Calculated properties

Compound  Case  Functional  Remark  Shortest Si–Co bond length [angstrom]  Largest bonded Si–Co distance [angstrom]  Shortest Si-Si bond distance [angstrom]  Longest Si–Si bond length [angstrom]  r(Si_surf–Br_ads) [angstrom]
pristine CoSi₂(111) terminated by a complete Si–Co–Si triple layer  surface Si atom (bonded to 3 Co and 3 Si, and to Br of the adsorbate; level with the adsorbate-free surface's top heavy atom; one of 2 alike) beside reacted Br2 (split into 2 × Br (on Co and Si)), areal coverage of 0.91 per square nanometer  r2SCAN+rVV10  other products may be lower  2.22  2.33  2.56  2.61  2.36